DFT results

| crystal | space group | case | theory | remark | result |
|---|---|---|---|---|---|
| gaseous BMe2Ph | - | - | PBE0-D3(BJ) | - | shortest B-C distance (centre to ligand) 1.563 Å; longest B-C distance (centre to ligand) 1.570 Å; intrinsic atomic orbital charge on the central B 0.35 e; Bader charge on the central B 2.01 e |
| β-Si3N4 | P63/m | Os replacing Si (OsSi), μ_tot(q = -4) = 2 μB, μ_tot(q = -5) = 1 μB, q = -4 in a metastable atomic configuration | r²SCAN | one charge is never the lowest (negative U); an unsure charge correction; such barriers missed their lab check, and real ones can be far lower | classical capture barrier from the configuration-coordinate curves (electron capture at charge -4) 0.20 eV; Marcus capture barrier (electron capture at charge -4) 0.23 eV |
| m-HfO2 | - | H–H complex (H_i–H_i), charge state 0 | r²SCAN | - | Bader charge of O (one atom 4.7 Å from the defect's centre) -1.35 e; Bader charge of O (one atom 4.8 Å from the defect's centre) -1.35 e |
| gas-phase dissociative ionization e⁻ + GeMe2F2 → GeMeF2 + CH3⁺ + 2 e⁻ | - | - | r2SCAN-D4//ωB97X-D3(BJ) | not checked against measurements | thermochemical threshold energy at 0 K 13.37 eV |